When Mo (space group Im-3m) (under a constant hydrostatic tension of 2 GPa) is calculated with DFT (PBEsol), the lattice parameter along the a axis is 3.138 Å. In the lab, Mo (Im-3m) at ambient pressure shows a = 3.147 Å (powder, 298 K, X-ray diffraction).
When F migration by the interstitial mechanism in RhAl (space group Pm-3m) (under 1 bar each of HF and H2, as if the solution stayed dilute and no compound formed) is calculated with r2SCAN + harmonic transition-state theory (remark: not checked against measurements), the base-10 logarithm of the permeability in atoms per meter per second at 100 °C is -39.5, the base-10 logarithm of the permeability in atoms per meter per second at 400 °C is -13.9 and the base-10 logarithm of the permeability in atoms per meter per second at 800 °C is -2.0.
We ran r2SCAN on r2SCAN+rVV10 geometries on a free-standing (100) film of 6 cation layers cut from antipolar orthorhombic (Pbca) HfO2 (indexed on a 10.0 × 5.2 × 5.0 Å cell, with 1 H2O taken up on each face per 26 Å² cell) (remark: not checked against measurements; sensitive to the arrangement of H) and found that its vacuum-level difference ΔE_vac between the two sides (absolute value) is 0.00 eV.
When HfO₂:Si (6.25 cat%) in the monoclinic P21/c phase (on a (001) polar-phase template at -1% epitaxial strain, in its own energetically favored orientation, one Hf₃₀Si₂O₆₄ quasirandom configuration) is calculated with DFT (LDA) (remark: not checked against measurements; the monoclinic phase is strongly distorted), the smallest pseudocubic lattice constant is 4.899 Å, the length of the middle pseudocubic axis is 5.155 Å and the maximum pseudocubic lattice parameter is 5.312 Å.